* Y5Si3 (P63/mcm), Nb substituting for Si, 1 in 12: r2SCAN+SOC (remark: doubtful: it includes the strain energy of another functional's geometry) energy of substitution 3.77 eV
* D022 niobium trialuminide, Mg substitutional on Nb, 1/9 substitution: r²SCAN energy of substitution 2.80 eV
* Fe2CoNi9 (P4/mmm), Al substitutional on Co, 1/4 substitution: MACE-MPA-0 (machine-learned potential) energy of substitution -1.75 eV
* LiO (lithium peroxide) (P42/mnm), Na substitutional on Li, 1/16 substitution: GGA-PBEsol energy of substitution 1.06 eV
* Ti4Nb2CN5 (C2/m), Cl substituting for N (site 3 of 3), 1 in 15: MACE-MPA-0 (machine-learned potential) energy of substitution 3.51 eV
* MoRu3Si2 (P4/mmm), Mn substitutional on Ru (13-fold site), 1/12 substitution: GAM (remark: doubtful: it includes the strain energy of another functional's geometry) energy of substitution 1.26 eV
* tetragonal Pt3Al (P4/mbm), Mn substitutional on Al, 1/8 substitution: r²SCAN energy of substitution 1.19 eV
* CN (Pnnm), Al substitutional on N, 1/16 substitution: r²SCAN energy of substitution 4.11 eV